orthorhombic Au2PdSe6Si2 in Pbam was studied in r2SCAN+rVV10, where its mass density equals 6.19 g/cm3, its energy relative to competing phases equals 20 meV/atom and its atomisation energy per atom equals 3.79 eV/atom.

Within r2SCAN+U, hexagonal CrCu3Ga2O6 in P6_3/mcm is found to have a mass density of 6.04 g/cm3 and an energy relative to competing phases of 2 meV/atom.

Within r2SCAN+rVV10, rhombohedral MgO3Pd in R-3 is found to have a mass density of 5.70 g/cm3, an energy relative to competing phases of 10 meV/atom and an atomisation energy per atom of 4.50 eV/atom.

In experiments on YScO3 (perovskite, Pnma), the density is 4.931 g/cm³ (from unit-cell volume). Within r²SCAN, YScO3 in P63cm is found to have a mass density of 4.52 g/cm3, an energy relative to competing phases of 24 meV/atom and an atomisation energy per atom of 7.18 eV/atom.

monoclinic Co2MgO8V2 in C2/m was studied in r2SCAN+U, where its mass density equals 4.32 g/cm3 and its energy relative to competing phases equals 19 meV/atom.

tetragonal Co8Hf in I4/mmm was studied in r²SCAN, where its mass density equals 10.22 g/cm3, its energy relative to competing phases equals 103 meV/atom, its atomisation energy per atom equals 4.90 eV/atom and its electronic DOS g(EF) equals 0.73 per eV per atom.

In experiments on B2Nb (P6/mmm), the density is 7 g/cm³ (ε, hexagonal, theoretical density) and the cohesive energy is 480.3 kcal/mol (derived from formation enthalpy at 298 K). AlB2-type B2Nb was studied in r²SCAN, where its mass density equals 6.87 g/cm3, its energy relative to competing phases equals 2 meV/atom, its atomisation energy per atom equals 7.03 eV/atom and its electronic DOS g(EF) equals 0.33 per eV per atom.

Within r²SCAN, tetragonal O6Pt2Ta in P4_2/mnm is found to have a mass density of 10.74 g/cm3, an energy relative to competing phases of 129 meV/atom, an atomisation energy per atom of 5.45 eV/atom and an electronic DOS g(EF) of 0.13 per eV per atom.

Ti6NbN7 in R-3 was studied in r²SCAN, where its mass density equals 5.87 g/cm3, its energy relative to competing phases equals 28 meV/atom, its atomisation energy per atom equals 6.68 eV/atom and its electronic DOS g(EF) equals 0.39 per eV per atom.

rhombohedral Ga2Nb3Ti3 in R32 was studied in PBEsol, where its mass density equals 7.18 g/cm3, its energy relative to competing phases equals 57 meV/atom and its electronic DOS g(EF) equals 1.53 per eV per atom.

ZnBe3Te4 in P-43m was studied in r²SCAN, where its mass density equals 5.19 g/cm3, its energy relative to competing phases equals 17 meV/atom and its atomisation energy per atom equals 3.22 eV/atom.

tetragonal La2N10OSi6Sr in P4bm was studied in r²SCAN, where its mass density equals 4.57 g/cm3, its energy relative to competing phases equals 54 meV/atom and its atomisation energy per atom equals 6.01 eV/atom.